DFT-r2SCAN run on In3Ga3Sb2P4 (Cm) finished: lattice parameter along the a axis = 15.59 Å, cell parameter along the b axis = 4.152 Å, unit cell dimension c = 9.834 Å, theoretical density = 4.990 g/cm3, ⟨d_NN⟩ = 2.473 Å, conventional unit cell angle β = 105.6 degrees
rev-vdW-DF2 run on ScHfZnSn (P4mm) finished: V/N = 19.9 Å³/atom
DFT-r2SCAN run on cubic K2NaSb (F-43m) finished: lattice parameter along the a axis = 8.092 Å, theoretical density = 2.795 g/cm3, ⟨d_NN⟩ = 3.504 Å
DFT-PBEsol run on monoclinic HgZn3Te2S2 (Cm) (remark: doubtful: the gap is so narrow that the bands may be inverted) finished: m_e* = 0.06 m₀
DFT-PBEsol run on cubic antiperovskite K3OI (remark: without LO-TO splitting) finished: highest-frequency Γ mode without LO–TO splitting = 215 cm-1
DFT-HSE06 run on In3GaAs3P (Pmm2) finished: theoretical density = 5.292 g/cm3, ⟨d_NN⟩ = 2.525 Å, lattice parameter along the a axis = 4.192 Å, cell parameter along the b axis = 8.433 Å, unit cell dimension c = 5.947 Å, average nearest-neighbor distance around P (CN = 4) = 2.509 Å
DFT-r2SCAN run on tetragonal Cs2Li4BrCl5 (I-42m) finished: E_form = -2.07 eV/atom
DD-r2SCANH+SOC run on hexagonal BaZnOS (P63mc) finished: calculated direct gap E_g,dir = 4.400 eV
PET-OMAD-S (machine-learned potential) run on cubic Zr4CP3 (Pm-3m) (remark: doubtful: the cell and its end members may not have kept one structure) finished: ΔH_mix relative to ZrC (Fm-3m) and ZrP (Fm-3m) = 150.3 meV/atom
DFT-r2SCAN run on tetragonal MgCuZn (I4mm) finished: V/N = 14.8 Å³/atom
DFT-r2SCAN run on TeSe2 (R-3m) finished: calculated band-gap energy = 0.30 eV
mBEEF run on cubic ordered W0.375Mo0.625 (Im-3m) finished: V/N = 15.4 Å³/atom
DFT-HSE06 run on hexagonal Ni2SnSb (P-6m2), (0001) in-plane biaxial strain of +2.4% finished: calculated band-gap energy = 0.00 eV
MACE-MPA-0 (machine-learned potential) run on Pt10PbGe (P-1) finished: Hill shear modulus = 25.86 GPa, E_Hill = 74.17 GPa, Poisson's ratio (Voigt–Reuss–Hill average) = 0.434, polycrystalline longitudinal sound velocity = 3.437 km s⁻¹, isotropic aggregate V_S = 1.174 km s⁻¹, Debye temperature from elastic wave velocities = 156.3 K
DFT-HSE06 run on tetragonal ScZr2Zn (I-4m2) finished: wavenumber of the lowest-lying optical phonon at the Brillouin zone centre (negative if imaginary) = -71.47 cm-1
PET-MAD-S 1.6 (machine-learned potential) run on hexagonal Zr2N2Te (P63/mmc), (0001) in-plane biaxial strain of -2% (remark: without LO-TO splitting) finished: highest-frequency Γ mode without LO–TO splitting = 571 cm-1
PBEsol+D3(BJ) run on cubic MgS2 (Pa-3), +2% biaxial (001) strain at constant perpendicular cell length finished: calculated band-gap energy = 2.29 eV
MACE-MPA-0 (machine-learned potential) run on tetragonal Sr5Ga (P4/mmm) finished: Hill shear modulus = 10.41 GPa, E_Hill = 26.33 GPa, C11 = 38.96 GPa, C12 = 5.22 GPa, C13 = 13.04 GPa, C33 = 27.96 GPa
HISS run on tetragonal CuHg2GaSe4 (I-4) finished: V/N = 25.0 Å³/atom
DFT-r2SCAN run on orthorhombic Ti4CN3 (Pmmm) finished: density of electronic states g(E) within roughly 0.2 eV on either side of the Fermi level = 0.389 states/eV per atom, Hill shear modulus = 206.5 GPa, E_Hill = 499.7 GPa, Poisson's ratio (Voigt–Reuss–Hill average) = 0.210, polycrystalline longitudinal sound velocity = 10.33 km s⁻¹, isotropic aggregate V_S = 6.261 km s⁻¹
DFT-HSE06 run on monoclinic MgAgSeSO6 (Cm) finished: density of electronic states g(E) within roughly 0.4 eV on either side of the Fermi level = 0.184 states/eV per atom
r2SCAN+D4 run on tetragonal AlB2P2As (I-4m2), (100) in-plane biaxial strain of +3% finished: V/N = 15.7 Å³/atom
r2SCAN+rVV10 run on orthorhombic CoCuCrS4 (P222) (remark: doubtful) finished: average nearest-neighbor distance around Co (CN = 4) = 2.196 Å
DFT-r2SCAN run on tetragonal VRuTaO6 (P42nm) (remark: doubtful) finished: largest local spin magnetic moment μ_spin = 1.034 μ_B